bare rhodium (111) substrate, band of the W-Cl stretch of Cl bonded to W (one mode per cell) at the reacting site after the step WCl5 → WCl4* + Cl*, 1.0 nm² surface cell by PBEsol (remark: such values missed their lab check in r2SCAN+rVV10; the product may have lower forms) → wave number (harmonic) 369 cm⁻¹
α-AlF₃(01-12) at its fivefold-coordinated site, reaction Al(acnac)* + F* + Hacnac(g) → Al(acnac)2* + HF(g) (acnac = 4-iminopent-2-en-2-olate) at a top Al atom (originally bonded to 5 F), 1.92 nm² supercell by r²SCAN+rVV10 (remark: not checked against measurements; a state may be metastable) → ΔE of ligand uptake 0.44 eV
amorphous SiO2 with 4.1 OH per nm², band of the Si-O stretch of OH bonded to Si (the lower in wavenumber of 2 such; one mode per cell) at the reacting site after the step O-H* + O-Hf(OH)3* → (O)2Hf(OH)2* + H2O (earlier: HfCl4 binds at O-H and loses Cl as HCl, then H2O replaces the grafted group's Cl with OH, releasing HCl (three times)), 1.5 nm² cell by rev-vdW-DF2 (remark: not checked against measurements; one small patch, and a learned potential made the glass; the product may have lower forms) → IR band intensity per simulation cell (electric field along the surface normal) 28 km/mol
a-GaZnO (Ga:Zn = 5:1), Ga atom (neighbours O at 1.81, 1.87, 1.90 and 1.97 Å; H at 1.78 Å; nearest metal Ga at 2.66 Å; 1.78 Å from the defect) at an O vacancy holding one H (charge 0; as H on metal; the missing O was bonded to 3 Ga; nearest metals Ga at 1.6 Å, Ga at 1.7 Å, Ga at 2.3 Å, Ga at 3.3 Å and Ga at 3.4 Å) by HSE06 on r²SCAN geometries (remark: not checked against measurements; a learned potential made the glass; this method's Ga and In couplings were 30 to 70% too small in two measured radicals; the isotropic part lacks core polarization; this form is never the stable one in HSE06) → ⁶⁹Ga isotropic hyperfine coupling constant 253 MHz, gallium-69 principal hyperfine value of least magnitude 227 MHz, principal ⁶⁹Ga hyperfine coupling constant of intermediate magnitude 230 MHz, ⁶⁹Ga hyperfine principal value (largest in magnitude) 301 MHz
free-standing (-111) slab of monoclinic (P21/c) HfO₂ with 6 cation layers, bare slab, 2 Sc_Hf + 1 V_O per 44 Å² cell, Sc in the 2nd cation layer by r²SCAN+rVV10 (remark: not checked against measurements; includes a move of the O vacancy to the surface) → average bond-vector distortion on doping, cation layer 1 counted from the dopant side 0.82 Å, average bond-vector distortion on doping, cation layer 2 counted from the dopant side 0.34 Å, average bond-vector distortion on doping, cation layer 3 counted from the dopant side 0.15 Å, average bond-vector distortion on doping, cation layer 4 counted from the dopant side 0.08 Å, average bond-vector distortion on doping, cation layer 5 counted from the dopant side 0.04 Å, average bond-vector distortion on doping, cation layer 6 counted from the dopant side 0.03 Å
interstitially dissolved N in the subsurface region of CoSi(100) terminated by Co and Si, 4 N* per cell, areal density 5.1 nm⁻², weakest-binding one moved to its minimum-energy site in the first 2.15 Å under the surface, other N* staying adsorbed by rev-vdW-DF2 (remark: magnetic, but relaxed without spin) → lowest of the three N normal-mode frequencies in a rigid host 432 cm⁻¹, intermediate frequency among the three frozen-host vibrational modes of the nitrogen atom 519 cm⁻¹, N vib. freq. (fixed host, max. of 3 modes) 664 cm⁻¹
HfZrO₄ (Pc, monoclinic), (Mg_Hf–Y_Zr) defect complex, ordered alloy, lowest-energy configuration for each charge state by HSE06 (remark: not checked against measurements) → relaxation volume in charge state -1 with the Fermi level at the valence band maximum 7.6 Å^3, Ω_rel for q = -1 with EF at the conduction-band minimum 5.8 Å^3, strain derivative of the defect formation energy, dE_f/dε, for biaxial tension in the (001) plane, q = -1, EF at the VBM -134 meV/%, first derivative of the defect formation energy with respect to tensile strain, [100] uniaxial stress, q = -1, Fermi level pinned at the top of the valence band 8 meV/%
free-standing wz-GaN(0001) (bulk space group P6_3mc, thickness of 7 cation layers), 2 × 2, OH⁻ and H⁺ adsorbed on the positive and negative faces respectively, 3 of each per cell, 1 Y for Ga per 35 Å² cell in the middle layers by one-shot HSE06 on r²SCAN+rVV10 orbitals and geometries (remark: not checked against measurements) → solution energy (taking up rock-salt YN and giving off wurtzite GaN) 2.006 eV per Y
low-density amorphous InGaZnO₄ (5.24 g/cm³), Zn atom (neighbours O at 1.94, 1.95, 1.96 and 2.07 Å; nearest metal Ga at 2.63 Å; 4.95 Å from the defect) at an O vacancy holding one H (charge 0; as H on metal; the missing O was bonded to 2 In and 1 Ga; nearest metals Ga at 2.0 Å, In at 2.3 Å, In at 2.9 Å, Ga at 3.0 Å and In at 3.5 Å) by LAK on r²SCAN geometries (remark: a learned potential made the glass; it may ionize in a larger cell; this form is never the stable one in HSE06) → s-orbital spin population in the atom's PAW sphere 0.005 electrons, atomic p spin population (PAW sphere) 0.003 electrons, l = 2 spin population in the atom's PAW augmentation sphere 0.009 electrons
intermediate in the aqueous cleavage of the Sn-O bond of Sn(OH)3-OSn(OH)2CH3 (a cluster model of a tin-oxo resist) by HF, 3 further explicit waters, etchant at 1 mol/L, a path on which the metal first binds the new group; at this point: with the bond whole and a new group other than water on the metal by B3LYP-D4/C-PCM → interatomic distance r(Sn-O) for the bond to the departing group 2.198 Å, tin–fluorine distance in the new bond 2.016 Å, angle of the new bond relative to the bond to the leaving group 171 deg
amorphous In-Zn oxide (In:Zn = 1:3), Zn atom (with a share of the trapped electrons; neighbours O at 1.98, 2.03 and 2.08 Å; nearest metal Zn at 2.86 Å; 4.31 Å from the defect) at interstitial H (charge -1; as a hydroxyl; nearest metals In at 2.4 Å, In at 2.5 Å, Zn at 2.6 Å, Zn at 2.8 Å and In at 3.0 Å) by LAK on r²SCAN geometries (remark: such values missed their lab check; a learned potential made the glass; it may ionize in a larger cell; metals trap two of the electrons, and in HSE06 such forms are almost never as stable as charge +1) → electric quadrupole interaction constant C_Q(⁶⁷Zn) 11.0 MHz, quadrupole asymmetry parameter η 0.48
4H-SiC (P63mc), B on Si's site next to Mg on Si's site, 4H polytype, charge 0, C1 symmetry, local vibrational mode: the highest of 3, mostly of atoms other than the defect's B, in a phonon gap by r2SCAN (remark: its lab check passed, but had no case like this; the ground state's spin is unsure) → isotopic shift Δν in the harmonic approximation (¹⁰B relative to ¹¹B at the B atom of the defect) 2.9 cm⁻¹
reaction HCOOH* → HCO* + OH* on Ru(0001) precovered with 1.9 (MeCp) per nm², supercell area of 1.59 nm² by harmonic transition-state theory on optB88-vdW//rev-vdW-DF2 (remark: the same calculation in rev-vdW-DF2 missed its lab check on clean surfaces' barriers; an adsorbed state may be short-lived) → log10 kb (s⁻¹ per site, unit coverages) at 300 °C 3.9
pre-reactive complex in the gas-phase reaction of Ti(CH₃)Cl₃ with HN(CH₃)₂ forming Ti(N(CH₃)₂)(CH₃)Cl₂ and HCl, total electron spin 0 by ωB97M-V//ωB97X-D3(BJ) (remark: not checked against measurements) → enthalpy at 298 K with respect to the infinitely separated reactants -71.1 kJ/mol
amorphous Ga-Zn oxide (Ga:Zn = 1:1), O atom (of a hydroxyl; neighbours Ga at 1.95 Å (which has 3 O), Zn at 2.05 Å (4 O); H at 0.970 Å; 0.97 Å from the defect) at interstitial H (charge -1; as a hydroxyl; nearest metals Ga at 2.5 Å, Zn at 2.6 Å, Zn at 2.7 Å, Ga at 2.7 Å and Ga at 3.6 Å) by r2SCAN (remark: not checked against measurements; a learned potential made the glass; metals trap two of the electrons; includes a lasting rearrangement of the glass; without the cell's charged background, about 0.2 eV higher per unit of positive charge; with the core hole its sign may differ) → ΔEB(O 1s, initial state) with respect to the pristine-film O average 0.88 eV, defect-induced initial-state shift in the O 1s binding energy of the same atom 1.40 eV
N₂H₄ adsorbed on hydroxylated β-Ga₂O₃(010) with 5.8 terminal OH and 5.8 bridging OH per nm², non-dissociative adsorption, θ = 0.73 nm⁻² by HSE06-D3//r²SCAN+rVV10 (remark: not checked against measurements) → E_slab+ads − E_slab − E_ads,free -1.41 eV